Computed values

crystal & symmetry & system & functional & result \\
\hline
CuAgLa2Sb4 & P-4m2, tetragonal & neutral missing antimony atom (VSb) (site 2 of 3), 32-atom supercell & PBE+D3 & average DOS within approximately ±0.4 eV of the Fermi level 0.273 states/eV per atom \\
WTaS4 & - & neutral missing tungsten atom (VW) in a sheet, supercell size: 36 atoms, reference: pure elements & PET-OMat-S (machine-learned potential) & formation enthalpy 5.4 eV \\
AlInPSb & P3m1, trigonal & neutral aluminum antisite on the indium site (AlIn), supercell size: 36 atoms, reference: pure elements & PBEsol & formation enthalpy -0.3 eV \\
Nb2VN3 & Pmn21 & - & PBE & cell length a 2.908 Å; unit cell dimension b 8.426 Å; lattice parameter c 5.007 Å; crystallographic density Dx 7.546 g cm⁻³; avg. NN distance rNN 2.154 Å; smallest interatomic separation 2.144 Å \\